First-principles data

According to DFT (r2SCAN), an In atom (bonded to 5 O; to 6 O without the defect; 2.47 Å from the defect) at an O vacancy (charge +2; the missing O was bonded to 1 In and 2 Ga; nearest metals Ga at 2.2 Å, In at 2.5 Å, Ga at 2.7 Å, Ga at 3.2 Å and In at 3.7 Å) in amorphous InGaZnO4 (cooled at 3 K/ps) (remark: such values missed their lab check, which had only other elements; a learned potential made the glass; includes a lasting rearrangement of the glass) has a nuclear quadrupole interaction constant C_Q(¹¹⁵In) of 188 MHz and a η (EFG) of 0.76.